At the MACE-MPA-0 (machine-learned potential) level, cubic NbNiGe [#216] shows a formation energy from the elements of -0.32 eV atom⁻¹.
According to r2SCAN+rVV10, trigonal TlGa3Al2N6 [#156] (remark: doubtful: it includes the strain energy of another functional's geometry) has a formation energy from the elements of -0.73 eV atom⁻¹.